m-HfO$_2$ (-111) slab in vacuum (P21/c, 6 cation layers), bare, doped with 1 Si for Hf per 44 Å² cell, dopants in the second cation layer by r2SCAN+rVV10 (remark: not checked against measurements) -> Si solution energy E$_{sol}$ (α-cristobalite as source, monoclinic HfO$_2$ as by-product) 2.039 eV per Si, change in vacuum-level discontinuity on dopant incorporation (surface near the dopants minus remote surface) -0.10 eV
substrate-free ZrO$_2$ film 6 cation layers thick, cut parallel to the (101) plane of the tetragonal P42/nmc crystal, indexed on a 3.6 × 3.6 × 5.2 Å cell, bare, doped with 1 Si for Zr per 45 Å² cell, dopants in the second cation layer by LDA on r2SCAN+rVV10 geometries (remark: not checked against measurements) -> Si solution energy E$_{sol}$ (α-cristobalite as source, monoclinic ZrO$_2$ as by-product) 0.636 eV per Si, change in vacuum-level discontinuity on dopant incorporation (surface near the dopants minus remote surface) 0.11 eV